Task: estimate the r2SCAN+rVV10 result for tetragonal InGaSb2(100) [zincblende (110)] covered by orthorhombic ZrGe2(010).
Answer: closest atomic contact across the interface 2.60 Å and interfacial dipole shift -0.818 eV

Q: What does HSE06 + SOC give for an AlN/GaN heterostructure (substrate: Al0.5Ga0.5N(10−10))?
A: The conduction band step from the first layer to the second layer is -1.19 eV, the theoretical energy gap of the first layer is 5.47 eV and the theoretical energy gap of the second layer is 3.38 eV.
Experiment gives the interface of GaN with AlN (wurtzite) a conduction band offset of 2 eV (in size, (0001) face).

Task: estimate the r2SCAN+rVV10 result for cubic RuS2(100) covered by cubic Al(100) (remark: this method failed a lab check: work of separation).
Answer: separation work 1.95 J/m²

Q: What does r2SCAN+rVV10 give for orthorhombic Ca3GeO(011) covered by hexagonal WS2(0001)?
A: The separation work is 0.696 J/m², the closest atomic contact across the interface is 2.78 Å and the interfacial dipole shift is 1.19 eV.

Task: estimate the r2SCAN with HSE06 band edges result for ZnTe(110) with a Cr overlayer (remark: this method failed a lab check: a barrier's change between two contacts on one III–V crystal; this method failed a lab check: a barrier's change between two nitrides or other such compounds on Si or Ge).
Answer: φ_Bn 0.740 eV and φ_Bp 1.22 eV

Q: What does r2SCAN+rVV10 with HSE06 band edges give for antimonene on ZrNCl?
A: The conduction band step from the bottom layer to the top layer is 1.16 eV.

Q: What does r2SCAN+rVV10 give for I-4 Zr3Te(110) on F-43m AlAs(110) (remark: this method failed a lab check: work of separation)?
A: The separation work is 3.06 J/m².

Task: estimate the r2SCAN+rVV10 result for orthorhombic ZrO2(210) covered by tetragonal Pd4Se(100), coincidence cell 2 (remark: this method failed a lab check: work of separation).
Answer: separation work 1.59 J/m²

Task: estimate the r2SCAN+rVV10 result for P63/mmc SrCuAs(11-20) on P-3m1 BaMg2Bi2(0001), fit 2.
Answer: separation work 0.935 J/m², closest atomic contact across the interface 2.54 Å and interfacial dipole shift -0.206 eV

Task: estimate the r2SCAN+rVV10 result for cubic MgO(100) covered by tetragonal Zr2Si(001) (remark: this method failed a lab check: work of separation).
Answer: separation work 1.50 J/m²

Task: estimate the r2SCAN+rVV10 with HSE06 band edges result for a tetragonal TiAl3(112) contact on rhombohedral KTbS2(10-14) (remark: this method failed a lab check: a barrier's change between two metals on one substrate; 4f levels left out).
Answer: φ_Bn 0.659 eV and φ_Bp 2.48 eV

Task: estimate the r2SCAN+rVV10 result for ThSiTe in I4/mmm.
Answer: bulk modulus 81 GPa

Task: estimate the r2SCAN+rVV10 with HSE06 band edges result for In2Se3-oct on antimonene (remark: unreliable, as it has next to no gap).
Answer: conduction band step from the bottom layer to the top layer -1.39 eV

Task: estimate the r2SCAN+rVV10 result for rhombohedral NaYS2(0001) covered by orthorhombic Nb2B3(010) (remark: this method failed a lab check: work of separation).
Answer: separation work 0.668 J/m²

Q: What does r2SCAN+rVV10 with HSE06 band edges give for the cubic PbSe(100)/cubic RbF(100) heterojunction?
A: The valence band step from the substrate to the film is 4.13 eV and the conduction band step from the substrate to the film is -3.30 eV.

Task: estimate the r2SCAN+rVV10 result for Rh(111) on LiNbO3(11−20).
Answer: equilibrium interface separation d_eq 1.69 Å

Task: estimate the r2SCAN+rVV10 result for bilayer TaNi2S2.
Answer: interlayer normal stiffness 75.1 GPa/nm, interlayer shear stiffness 18.0 GPa/nm and interlayer gap measured between outermost atom centers 2.77 Å

Q: What does HSE06 + SOC give for a ZnxCd1−xSe (x = 0.3125)/Hg0.4375Zn0.25Mg0.3125S0.3125Se0.6875 heterostructure (substrate: InP(001))?
A: The conduction band step from the first layer to the second layer is -0.230 eV, the valence band step from the second layer to the first layer is 0.143 eV, the theoretical energy gap of the first layer is 1.56 eV and the theoretical energy gap of the second layer is 1.47 eV.

Task: estimate the r2SCAN+rVV10 result for orthorhombic YF3(010) covered by cubic YB12(110) (remark: this method failed a lab check: work of separation).
Answer: separation work 0.413 J/m²

Q: What does r²SCAN give for Zr dissolved in Al at 600 K?
A: The most negative segregation energy is -0.743 eV and the volume change per dissolved impurity atom is 9.44 Å3.

Q: What does r2SCAN+rVV10 give for monoclinic YNbO4(22-1) covered by cubic Au(110), coincidence cell 2?
A: The closest atomic contact across the interface is 2.24 Å and the interfacial dipole shift is 0.232 eV.

Task: estimate the r2SCAN+rVV10 with HSE06 band edges result for the monoclinic HfSe3(001)/TiO2(110) (P4_2/mnm) heterojunction.
Answer: valence band step from the substrate to the film 2.34 eV and conduction band step from the substrate to the film -0.211 eV

Task: estimate the HSE06 + SOC result for InSb/AlSb on In0.5Al0.5Sb(110).
Answer: conduction band step from the first layer to the second layer 0.573 eV and theoretical energy gap of the second layer 1.24 eV

Task: estimate the r2SCAN+rVV10 with HSE06 band edges result for a vertical Bi2Se3/CdI2 heterostructure of monolayers (remark: this method failed a lab check: barrier for holes).
Answer: valence band step from the top layer to the bottom layer -0.374 eV

Q: What does r²SCAN give for BaMg2O3 in P-3m1?
A: The formation energy is -2.6 eV/atom.

Q: What does r2SCAN+rVV10 with HSE06 band edges give for the ML GaSe/Pb(111) interface (remark: this method failed a lab check: a barrier's change between two contacts, against spectra)?
A: The φ_Bn is 0.590 eV and the φ_Bp is 2.40 eV.

Q: What does r²SCAN give for ilmenite-type lithium niobate?
A: The shear modulus is 41 GPa and the elastic modulus is 106 GPa.
Experimentally, LiNbO3 (R3c) has a shear modulus of 68 GPa and a Young's modulus of 170 GPa.

Task: estimate the r2SCAN+rVV10 result for tetragonal MoO2(101) covered by hexagonal Tm(10-10).
Answer: separation work 5.71 J/m² and closest atomic contact across the interface 2.08 Å

Q: What does r2SCAN with HSE06 band edges give for AlSb(110) with a Co2Si overlayer (remark: this method failed a lab check: a barrier's change between two contacts on one III–V crystal; this method failed a lab check: a barrier's change between two nitrides or other such compounds on Si or Ge)?
A: The φ_Bn is 0.703 eV and the φ_Bp is 0.868 eV.

Q: What does r2SCAN+rVV10 give for Pm-3n Nb3Pt(100) on P-3m1 PdTe2(0001), fit 2?
A: The separation work is 2.62 J/m², the closest atomic contact across the interface is 2.72 Å and the work function of the film minus that of the substrate is -1.09 eV.

Q: What does r2SCAN+rVV10 give for P63/mmc Ti(0001) on I-42d SiO2(100), fit 2?
A: The closest atomic contact across the interface is 2.01 Å.

Task: estimate the r2SCAN+rVV10 result for hexagonal LiNbO2(0001) covered by tetragonal TiAl3(101).
Answer: closest atomic contact across the interface 2.80 Å and interfacial dipole shift 2.90 eV